Simulation summary

Within ωB97M-V/C-PCM//B3LYP-D4, the aqueous Ge–O bond-breaking reaction between H2O and Ge(OH)3-OSiH3 (a molecular model of the oxide of SiGe) (1 further explicit water, in pure water, associative path) (remark: this method missed its lab check; the change with temperature is unreliable) is found to have a log10 of the Eyring rate per bond in s⁻¹ (80 °C, in pure water) of -0.3 and a log10 of the Eyring rate per bond in s⁻¹ (160 °C, in pure water) of 0.4.